{"formula": "reaction 2 Ni(tmeda)Cl2(g) + 10 Al(CH3)2Cl(g) → Ni2Al3(s) + 7 Al(CH3)Cl2(g) + 2 tmeda(g) + 13 CH3(g)", "case": "tmeda: tetramethylethylenediamine", "xc": "ωB97M-V with measured sublimation enthalpies and rev-vdW-DF2's formation energy of the solid", "remark": "this method missed its lab check", "reaction enthalpy at 298 K [eV]": 18.53}
{"formula": "4H-CSi", "sg": "P6₃mc", "case": "substitutional Zn impurity at the Si site, 4H, hexagonal Si site, charge state -2", "xc": "r²SCAN", "Zn self-force constant along the softest principal axis [eV/Å²]": 13.1, "intermediate principal value of the onsite force-constant tensor Φii of the zinc atom [eV/Å²]": 13.6, "Zn self-force constant along the stiffest principal axis [eV/Å²]": 13.6}